RPBE//rev-vdW-DF2 gives the reaction Rh(acac)(cod)* → Rh(cyclo[CH2CH2CHCHCH2CHCHCH])(acac)* + H* on Rh(111) precovered with 5.1 H per nm² (1.57 nm² cell, acac: acetylacetonate, cod: 1,5-cyclooctadiene) (remark: the reactant is unbound in this method, so this means little) an E_a from the adsorbed reactant of 1.19 eV. PBE0-D3(BJ)//ωB97X-D3(BJ) gives the gas-phase encounter complex of MoCl5 and Si(NH2)(OSiH3)3 leading to Mo(NH2)Cl4 and SiCl(OSiH3)3 (doublet; second reactant: a molecular model of an amino group on oxide; surface modeled: silicon oxynitride) (remark: not checked against measurements) an enthalpy relative to the separated reactants at 298 K of -103.1 kJ/mol. CCSD(T)//ωB97X-D3(BJ) gives the gas-phase dissociative electron attachment e⁻ + ScCl3(C2H4) → ScCl2(C2H4)⁻ + Cl (remark: not checked against measurements) a thermodynamic threshold (T = 0 K) of 2.59 eV. transition-state theory on ωB97M-V//r2SCAN+rVV10 gives (cyclopentadienyl)tris(dimethylamido)hafnium adsorbed on a full inhibitor layer of HCOOH (bound by HCOOH + OH* → CHO2* + H2O; 4.1 per nm²), less one molecule per cell, on amorphous SiO2 with 4.1×10¹⁴ OH/cm² (1.45 nm² supercell) (remark: not checked against measurements; one patch of a glass that a learned potential made; the slab has a lower form; with estimated vibrations) a k_B T² d ln k_des/dT for molecular desorption at 250 °C of 1.04 eV, a log10 of the molecular desorption rate constant in s⁻¹ at 150 °C of 6.7, a log10 of the molecular desorption rate constant in s⁻¹ at 250 °C of 9.1 and a log10 of the molecular desorption rate constant in s⁻¹ at 350 °C of 10.7. CCSD(T)//ωB97X-D3(BJ) gives the Br-loss channel forming SiHCl2⁻ in DEA to gaseous SiHCl2Br (remark: not checked against measurements) a thermodynamic threshold (T = 0 K) of 1.62 eV. RPBE//rev-vdW-DF2 gives the elementary step SiHOC(CF3)(CHC(CF3)(O))* → SiOC(CF3)(CHC(CF3)(O))* + H* over the Ru(0001) slab (remark: not checked against measurements) a reaction energy relative to isolated adsorbed species, without coadsorbate interactions of -0.25 eV. harmonic transition-state theory on RPBE//rev-vdW-DF2 predicts that breakdown of CCCCC already adsorbed on Al/Ni-terminated NiAl(110) into CCC* and C2* has a log10(k_f/s⁻¹) at 200 °C of -2.9, a log10(k_f/s⁻¹) at 300 °C of -0.3, a log10(k_f/s⁻¹) at 400 °C of 1.5 and a log10 k_b (s⁻¹ per site, unit coverages) at 300 °C of 3.5. transition-state theory on rev-vdW-DF2//r2SCAN+rVV10 predicts that the reaction SiH3(NiPr2) → C6H16NSi* + H* (by C-H scission; SiH3(NiPr2) = (diisopropylamino)silane) at a full inhibitor layer of aniline (bound by aniline → C6H6N* + ½ H2; 5.4 per nm²), less one molecule per cell, on bare Cu(111) (1.48 nm² cell, gas at 10 Pa) (remark: not checked against measurements; assumes that the H is carried off; with estimated vibrations) has a common logarithm of the net per-site reaction rate in s⁻¹ at 150 °C, competition from other reactions ignored of -29.9, a common logarithm of the net per-site reaction rate in s⁻¹ at 250 °C, competition from other reactions ignored of -24.5 and a common logarithm of the net per-site reaction rate in s⁻¹ at 350 °C, competition from other reactions ignored of -20.7. PBEsol + defect scattering theory gives orthorhombic titanium monosilicide (Pnma) (remark: not checked against measurements; this defect holds the excess only above a site fraction of about 6e-11 at 400 °C; only the initial slope, as a whole at.% may add far less) a dilute-limit residual resistivity increase per at.% of excess Si, off-stoichiometry accommodated by Si antisites on the Ti sublattice of 74.9 μΩ-cm. r2SCAN gives an O atom (bonded to 1 Ga and 2 Zn; 3.65 Å from the defect) at interstitial H (charge -1; as a hydroxyl; nearest metals Ga at 2.4 Å, Ga at 2.4 Å, Ga at 2.5 Å, Ga at 2.5 Å and Ga at 2.6 Å) in amorphous Ga-Zn oxide (Ga:Zn = 2:1) (remark: such values missed their lab check; a learned potential made the glass; metals trap two of the electrons, and in HSE06 such forms are almost never as stable as charge +1) a C_Q(¹⁷O) of 5.39 MHz and a quadrupolar asymmetry parameter η_Q of 0.42. r2SCAN+rVV10 gives the reaction ZrH4* → Zr vacancy + ZrH4(g) at a top Zr atom (originally bonded to already come out onto the surface, 6.4 Å from its site, and has 6 F) on F-terminated m-ZrO2(-111) (18.0 F nm⁻²) (1.33 nm² cell of a rebuilt version of the surface) (remark: not checked against measurements; includes a rearrangement of the surface; the surface has many rebuilt forms, and lower ones may exist; the surface is metastable, as it has a lower form) a desorption energy (E_des) of the etch product of 4.32 eV. r2SCAN+rVV10 predicts that a rutile TiO2/ZrO2 (100) superlattice (2 and 1 cation planes in turn, stress-free, space group Pnn2) (remark: not checked against measurements; the rutile cell can't hold a distortion that may lower it) has an effective coordination number (ECoN) of Zr of 6, a largest deviation of Zr from its ideal lattice site of 0.01 Å and a largest deviation of O from its ideal lattice site of 0.10 Å. r2SCAN-D4//ωB97X-D3(BJ) predicts that the electron-induced dipolar dissociation of gaseous SnFCl2 into F⁻ and SnCl2⁺ (remark: not checked against measurements) has a thermodynamic threshold (T = 0 K) of 9.59 eV. RPBE//rev-vdW-DF2 gives Rh(CH2CHCH2)(CH2CCH2) on Si-terminated RhSi(011) in the MnP structure, indexed with b < a < c (remark: the same calculation in rev-vdW-DF2 missed its lab check) a ΔE_f (vs. Rh(s), CH4(g), H2(g)) of 6.84 eV. rev-vdW-DF2 predicts that the reaction MoO2I2(g) + Si2H6(g) → Mo(s) + 2 SiO(g) + 3 H2(g) + 2 I(g) (remark: this method missed its lab check, putting depositions too far uphill) has a reaction energy without zero-point or thermal corrections of 5.33 eV, a Gibbs free energy change at 200 °C for gaseous reactants and products each at 1 bar of 2.42 eV, a Gibbs free energy change at 300 °C for gaseous reactants and products each at 1 bar of 1.85 eV and a Gibbs free energy change at 400 °C for gaseous reactants and products each at 1 bar of 1.28 eV. PBEsol on rescaled r2SCAN geometries gives C trapped at a vacancy of Ru in RuSi (Pm-3m) (C next to 2 Si and 3 Ru, including the vacancy's formation, C taken from diamond, removed Ru referred to the pure element) (remark: not checked against measurements) a solution energy E_sol excluding zero-point energy of 4.59 eV. r2SCAN-D4//ωB97X-D3(BJ) gives gas-phase negative ion formation via e⁻ + Si(O)H → SiH + O⁻ (remark: not checked against measurements) a thermodynamic threshold (T = 0 K) of 4.74 eV. HSE06 on r2SCAN geometries gives an O atom (bonded to 3 In at 2.07 to 2.12 Å) in amorphous In-Ga-Zn-O (In:Ga:Zn = 5:1:3) (sample 3, generated by quenching, no defect introduced) (remark: such values missed their lab check; a learned potential made the glass) a C_Q(¹⁷O) of 5.19 MHz. transition-state theory on rev-vdW-DF2//r2SCAN+rVV10 gives bis(ethylbenzene)molybdenum adsorbed on a full inhibitor layer of acetic acid (bound by AcOH + NH2* → C2H3O2* + NH3; 4.3 per nm²), less one molecule per cell, on a-Si3N4 with 4.3 NH2/nm² and 4.3 NH/nm² (cell footprint 1.16 nm², gas pressure set to 10 Pa) (remark: not checked against measurements; one patch of a glass that a learned potential made; the slab has a lower form; with estimated vibrations) a log10 θ_eq of the intact molecule at 250 °C, neglecting reactions of -6.8. HSE06 predicts that a Ta substitutional on Hf in monoclinic hafnium(IV) oxide (P2_1/c) (remark: this method missed its lab check on levels) has a 300 K emission peak width (FWHM) for capture of a VBM hole by the 0 charge state of 0.65 eV. r2SCAN+rVV10 predicts that a 4-atom Cu cluster on bare α-Al2O3(0001) (lowest heaped or upright form) has a d_min(Cu-Cu) in the cluster of 2.24 Å, a shortest distance to a surface O atom of 2.10 Å, a total Bader charge of the cluster of -0.04 e, a Hirshfeld net spin population N↑ − N↓ of the cluster of 0.0 μ_B and an E_adh (vs. isolated cluster at its as-adsorbed geometry, positive if bound) of 3.90 eV. RPBE + transition-state theory with r2SCAN vibrations gives a Pt monovacancy in trigonal Pt2Al3 (P-3m1) (remark: the same calculation in r2SCAN missed its lab check on diffusion in compounds; a lower path may exist) a log₁₀ of the defect's own diffusivity parallel to c (cm²/s, not multiplied by defect concentration) at 300 °C of -24.6. r2SCAN+rVV10 gives the reaction O-H* + HfCl4 → O-HfCl3* + HCl at a full inhibitor layer of bis(dimethylamino)dimethylsilane (bound by SiMe2(NMe2)2 + 2 H* → SiC4H13N* + C2H7N; 2.0 per nm²), less one molecule per cell, on amorphous WO3 with 4.1 OH per nm² (a model of tungsten's native oxide) (1.46 nm² cell) (remark: an unconfirmed saddle; one patch of a glass that a learned potential made) a q_B(reacting H, TS) from Bader charge analysis of 0.55 e, a q_B(reacting Hf, TS) from Bader charge analysis of 2.58 e and a q_B(reacting Cl, TS) from Bader charge analysis of -0.61 e. LAK on r2SCAN geometries gives an O atom (bonded to 3 In; 4.00 Å from the defect) at interstitial H (charge -1; as H on metal; nearest metals In at 1.8 Å, In at 1.9 Å, Zn at 3.1 Å, In at 3.3 Å and Ga at 3.3 Å) in amorphous In-Ga-Zn-O (In:Ga:Zn = 4:1:1) (remark: such values missed their lab check; a learned potential made the glass; usually not the lowest form at this charge) a C_Q(¹⁷O) of 3.53 MHz. HSE06+rVV10 on r2SCAN+rVV10 geometries predicts that single Ta adatom on a free-standing pristine 1H-MoS2 monolayer (initial adsorption site, periodic layer of 81 atoms per supercell) has a highest occupied molecular orbital (HOMO) energy with respect to the vacuum on the atom's side of the sheet of -5.21 eV and an absolute LUMO level on the vacuum scale, atom side of -4.13 eV. PBEsol+SOC + Landauer transport gives the bcc Mo(110) / MnP-type PtSi(010) junction (sequence from the lowest layer up, 14:3 near-coincidence of surface cells, strains within 2.1%, 6° rotation between one crystal's close-packed rows and the next's) (remark: the same calculation in r2SCAN missed its lab check on sharp joins of pure metals; an idealized interface) a resistance–area product (RA) of 2.58 fΩ m², a 1 − T̄ for electrons incident from the lower Mo (T̄ = mean transmission probability) of 79.9 %, a mean electron reflection probability for incidence from the upper PtSi of 41.2 % and a Landauer conductance per unit area of 0.2342 ×10¹⁵ S/m². r2SCAN gives an O atom (of a hydroxyl; neighbours Ga at 1.97 Å (which has 4 O), In at 2.23 Å (5 O), In at 2.58 Å (6 O); H at 0.993 Å; 0.99 Å from the defect) at interstitial H (charge -1; as a hydroxyl; nearest metals Ga at 2.3 Å, Ga at 2.5 Å, In at 2.7 Å, In at 2.9 Å and Ga at 2.9 Å) in amorphous InGaZnO4 (cooled at 3 K/ps) (remark: such values missed their lab check; a learned potential made the glass; it may ionize in a larger cell; metals trap two of the electrons, and in HSE06 such forms are almost never as stable as charge +1; includes a lasting rearrangement of the glass) a C_Q(¹⁷O) of 4.54 MHz and a quadrupolar asymmetry parameter η_Q of 0.68. HSE06 + Boltzmann transport with a constant mean free path gives cubic LiPd2Sn (Fm-3m) (at the r2SCAN equilibrium geometry) (remark: not checked against measurements; the lattice has imaginary phonons at 295 K in one or more functionals) an orbital contribution to the transverse MR ratio (3-axis avg., B·λ = 100 T·nm) of 0.73 %, an orbital contribution to the transverse MR ratio (3-axis avg., B·λ = 1000 T·nm) of 21 %, a longitudinal orbital MR (three-axis average, field × mean free path = 100 T nm) of 0.13 % and a longitudinal orbital MR (three-axis average, field × mean free path = 1000 T nm) of 4.4 %. HSE06 gives Si on Al's site next to a vacancy of N in wurtzite AlN (P63mc) (in its lowest form at each charge) (remark: its two charges lie on unlike sites or axes; not checked against measurements) a defect level E(+1/0) − E_v, hydrostatic strain with ΔV/V₀ = -1.5% of 3.745 eV, a defect level E(+1/0) − E_v, hydrostatic strain with ΔV/V₀ = +1.5% of 3.734 eV, a thermodynamic transition level ε(+1/0) relative to the valence band maximum under -2% biaxial strain in the (001) plane of 3.437 eV, a thermodynamic transition level ε(+1/0) relative to the valence band maximum under +2% biaxial strain in the (001) plane of 4.046 eV, a Fermi level above E_V at which the stable charge state changes between +1 and 0, for the lowest-energy defect orientation at -1% strain under uniaxial stress along [100] of 3.744 eV and a Fermi level above E_V at which the stable charge state changes between +1 and 0, for the lowest-energy defect orientation at +1% strain under uniaxial stress along [100] of 3.827 eV. r2SCAN ΔSCF on r2SCAN+rVV10 geometries predicts that a C atom (bonded to 2 H and 2 C; one of 2 alike) of intact adsorbed BuSH on clean CoSi2(111) surface with Si–Co–Si trilayer termination (adsorbate coverage of 0.91 per nm²) (remark: not checked against measurements; the hole is probably overscreened in this small cell) has a core-level C 1s binding-energy shift (relative to C bonded to 2 H and 2 C in gaseous BuSH, 1.52 and 1.53 Å from its heavy neighbours, after adding the adsorbate-free surface's work function) of -0.68 eV and a final-state (screening) part of the C 1s shift (relative to C bonded to 2 H and 2 C in gaseous BuSH, 1.52 and 1.53 Å from its heavy neighbours, after adding the adsorbate-free surface's work function) of -1.55 eV. r2SCAN-D4//ωB97X-D3(BJ) predicts that the gas-phase ion-pair formation e⁻ + HfCl3(OMe) → HfCl2(OMe)⁺ + Cl⁻ + e⁻ (remark: not checked against measurements) has a thermodynamic threshold (T = 0 K) of 8.85 eV. RPBE//rev-vdW-DF2 gives the H-transfer step from adsorbed CH3 to the Co(0001) surface, CH3* → CH2* + H* an E_a from the adsorbed reactant of 0.77 eV.